Calculated properties

formula, symmetry, method, volume [A^3/atom]
GeSnSi4N8, Pm, PBEsol, 11.6
CuNbO3, C2/m, PBE, 15.7